At the PBEsol level, mullite-type Bi2Al4O9 (-2.25% biaxial strain in the (001) plane) shows a longest O–X distance (X = first-shell neighbor) of 2.171 Å and a (001) out-of-plane strain of 1.355 %.